[r2SCAN] Li4HfS4 (C2/m, no. 12): energy separation between the two highest valence bands = 0.38 eV
[r2SCAN+rVV10] Tl4HgCl4 (I4/m, no. 87): energy separation between the two highest valence bands = 0.85 eV